Computed values

We ran DFT-r2SCAN on W4TcP5 (C2) and found that its calculated bandgap is 0.0 eV.
When Tl2Si4O9 (C2) is calculated with DFT-HSE06, the calculated bandgap is 4.2 eV.